Computed values

Compound	Symmetry	Functional	Result
tetragonal AlPt2TiCa	I-4m2	PET-MAD-S 1.6 (machine-learned potential)	second-order elastic constant C44 40.47 GPa; Poisson's ratio (Voigt–Reuss–Hill average) 0.341; longitudinal wave speed c_L in a polycrystal 4.238 km/s; polycrystalline transverse sound velocity 2.083 km/s; Debye temperature derived from elastic moduli 259.4 K
hexagonal Ag3Pd	P63/mmc	PBEsol	ab-plane electron-phonon resistivity at 300 K 2.151 μΩ·cm; phonon-induced electrical resistivity in the c direction at 300 K 1.986 μΩ·cm; λ_ep 0.095; electron mean free path (EMFP) at 300 K 49.99 nm